DFT results

formula, symmetry, case, functional, result
1T-SnSe2, "P-3m1, no. 164", "isolated sheet, 2 ML", PBE+D3, VBM depth below vacuum 6.06 eV
ScLaBiAlO6, R3, -, DFT (LDA), hole effective mass (harmonic mean over directions) 3.387 m0; Voigt–Reuss–Hill shear modulus 85.03 GPa; Hill-averaged Young's modulus 216.6 GPa; second-order elastic constant C11 303.0 GPa; second-order elastic constant C12 150.6 GPa; second-order elastic constant C13 85.08 GPa